Calculated properties

1. Ac1 Bi1 Ni2 O6 [R3, no. 146]: r2SCAN+U net magnetization 0.00 μB per atom
2. B1 Br1 O1 [P4_1, no. 76]: r2SCAN meta-GGA net magnetization 0.00 μB per atom
3. Bi2 Br1 La1 O4 [P4/mmm, no. 123]: r2SCAN+rVV10 net magnetization 0.00 μB per atom
4. Na1 O2 Pb1 Tl1 [P2_1/m, no. 11]: r2SCAN+rVV10 V/N 18.5 Å3/atom
5. Ca1 O5 Ti2 [Pmmn, no. 59]: HSE06 hybrid DFT computed Eg^dir 4.83 eV
6. CeNi2P2 [I4/mmm]: r2SCAN meta-GGA net magnetization 0.00 μB per atom
7. B1 Sn1 Ti2 [P6_3/mmc, no. 194]: the RPA on formation and cohesion (on PBEsol's orbitals) cohesive energy E_coh from ACFDT-RPA 4.87 eV atom⁻¹
8. O3 Rb2 Zr1 [Cmc2_1, no. 36]: r2SCAN meta-GGA net magnetization 0.00 μB per atom
9. YTh2H6 [I4/mmm]: r2SCAN+rVV10 modulus of rigidity (G) 37 GPa, Young's modulus 98 GPa
10. Cr3 F8 [C2/m, no. 12]: r2SCAN+U theoretical density 3.25 g/cm3, energy above the convex hull of competing phases 28 meV atom⁻¹
11. F7 Mn2 W1 [C2/m, no. 12]: r2SCAN meta-GGA r2SCAN saturation magnetization μ_0M_s 0.00 T
12. Cr2 Li3 O5 [P-1, no. 2]: r2SCAN+U theoretical density 4.05 g/cm3, energy above the convex hull of competing phases 28 meV atom⁻¹, density of states at the Fermi energy 0.19 per eV per atom
13. F2 Na2 Ni1 O4 S1 [C2/m, no. 12]: r2SCAN meta-GGA computed Eg^dir 3.37 eV
14. Ca1 N3 Re1 [R3c, no. 161]: r2SCAN meta-GGA V/N 12.2 Å3/atom
15. Cs2 K1 S4 Ta1 [P2_13, no. 198]: HSE06 hybrid DFT computed Eg^dir 4.01 eV, theoretical density 3.57 g/cm3, energy above the convex hull of competing phases 34 meV atom⁻¹
16. Al1 F6 H6 Li1 O2 [P-3m1, no. 164]: r2SCAN+rVV10 theoretical density 1.62 g/cm3, energy above the convex hull of competing phases 41 meV atom⁻¹, cohesive energy per atom 4.09 eV atom⁻¹